Q: What does r²SCAN+rVV10 give for the reaction Hf-O + HCl → Hf-Cl + H-O of one molecule with one Hf-O bond in a-HfSiO4 (typical-bond average, N = 3) (remark: this method missed its lab check on reaction energies; a learned potential made the glass; the search is unsure in glasses with a metal; many such bonds gave no path; at some sites the attacked bond doesn't fully break)?
A: The energy change on reaction, starting from the free gas and the gas-free glass (negative when favoured) is 0.51 eV.

Task: estimate the r²SCAN+rVV10//rev-vdW-DF2 result for the reaction Ru(C6H6)* + O* → Ru* + cyclo[CH(O)CHCHCHCHCH]* on Ru(10-15) (remark: this method puts whole depositions too far uphill).
Answer: Δ_rE for separately adsorbed species 1.65 eV